Computed values

With r²SCAN, we obtain for Au3BiSe4 in C2/m a calculated energy gap of 0.00 eV. With HISS+SOC, we obtain for Ag2CuAl9 in C2/m a calculated energy gap of 0.00 eV.